First-principles data

Ti₂RuPd (P4/mmm) was studied in DFT (r2SCAN), where its DOS(EF) equals 0.98 per eV per atom.